DFT results

rhombohedral LiSrCa<sub>3</sub>C<sub>6</sub>N<sub>3</sub> (R3m) / r2SCAN / magnetic moment per atom: 0.00 μ_B/atom
orthorhombic LaNiIr<sub>4</sub> (Ima2) / r2SCAN / magnetic moment per atom: 0.00 μ_B/atom
hexagonal Na<sub>5</sub>Li(O<sub>2</sub>)<sub>3</sub> (P-6m2) / r2SCAN / magnetic moment per atom: 0.00 μ_B/atom
tetragonal K<sub>2</sub>PtI<sub>4</sub> (P4/mmm) / r2SCAN / magnetic moment per atom: 0.00 μ_B/atom
EuSO4 (Cmcm) / r2SCAN (remark: the magnetic order is undecided) / magnetic moment per atom: 1.17 μ_B/atom
orthorhombic TaMn<sub>6</sub>Ir<sub>6</sub> (Cmmm) / r2SCAN / magnetic moment per atom: 0.02 μ_B/atom
LiNpO3 (Cmcm) / r2SCAN / magnetic moment per atom: 0.00 μ_B/atom
MnFe2AlO4(OH)4 (P21) / r2SCAN / magnetic moment per atom: 0.00 μ_B/atom
InCrO3 (Pnma) / r2SCAN / magnetic moment per atom: 0.00 μ_B/atom
rhombohedral Rb<sub>2</sub>AgFeCl<sub>6</sub> (R-3m) / r²SCAN+U+rVV10 / magnetic moment per atom: 0.00 μ_B/atom
orthorhombic HoIrSi (Pnma) / PBE (remark: 4f moments left out) / magnetic moment per atom: 0.00 μ_B/atom
monoclinic K<sub>2</sub>Ti<sub>6</sub>O<sub>12</sub>Se (C2/m) / r²SCAN+rVV10 / magnetic moment per atom: 0.00 μ_B/atom
orthorhombic Ce<sub>4</sub>Ni<sub>15</sub>Al<sub>5</sub> (Cmmm) / r2SCAN (remark: the magnetic order is undecided) / magnetic moment per atom: 0.07 μ_B/atom
orthorhombic BaCa<sub>3</sub>Cu (Cmcm) / r2SCAN / magnetic moment per atom: 0.00 μ_B/atom
tetragonal Rb<sub>2</sub>S (rubidium sulphide) (P4<sub>2</sub>/mnm) / r²SCAN+rVV10 / magnetic moment per atom: 0.00 μ_B/atom
cubic Co<sub>6</sub>IrPt (Fm-3m) / r2SCAN / magnetic moment per atom: 1.67 μ_B/atom
orthorhombic SrF<sub>2</sub> (strontium fluoride) (Pnma) / r²SCAN0 / magnetic moment per atom: 0.00 μ_B/atom
RbBF4 (P-43m) / PBE / magnetic moment per atom: 0.00 μ_B/atom
hexagonal B<sub>4</sub>C<sub>3</sub> (P6<sub>3</sub>/m) / r2SCAN / magnetic moment per atom: 0.00 μ_B/atom
tetragonal Cu<sub>4</sub>BeSe<sub>4</sub> (P-42m) / r2SCAN / magnetic moment per atom: 0.00 μ_B/atom
tetragonal ordered RbCu<sub>2</sub>Te<sub>0.5</sub>S<sub>1.5</sub> (P4/mmm) / r2SCAN / magnetic moment per atom: 0.00 μ_B/atom
monoclinic LaScF<sub>6</sub> (C2) / r2SCAN / magnetic moment per atom: 0.00 μ_B/atom
RhSeI (P63mc) / rev-vdW-DF2 / magnetic moment per atom: 0.00 μ_B/atom
PtCuBe2 (P21) / r2SCAN / magnetic moment per atom: 0.00 μ_B/atom
La5NiGa4 (P-1) / r2SCAN / magnetic moment per atom: 0.06 μ_B/atom
Ca2Si5N8 (Cc) / HSE06 / magnetic moment per atom: 0.00 μ_B/atom
hexagonal VNi<sub>3</sub>Sb<sub>4</sub> (P6<sub>3</sub>/mmc) / r2SCAN / magnetic moment per atom: 0.00 μ_B/atom
monoclinic ZnMnPN<sub>3</sub> (P2<sub>1</sub>) / r²SCAN+rVV10 / magnetic moment per atom: 0.00 μ_B/atom
Mn5As3 (P63/mcm) / r2SCAN / magnetic moment per atom: 0.53 μ_B/atom
rhombohedral SrTiF<sub>6</sub> (strontium hexafluorotitanate) (R-3m) / r²SCAN+U / magnetic moment per atom: 0.00 μ_B/atom
PbAcN (C2/m) / r²SCAN+rVV10 / magnetic moment per atom: 0.00 μ_B/atom
orthorhombic Ag<sub>5</sub>Au<sub>3</sub>Hg<sub>4</sub>P<sub>8</sub> (Pmm2) / r²SCAN+rVV10 / magnetic moment per atom: 0.00 μ_B/atom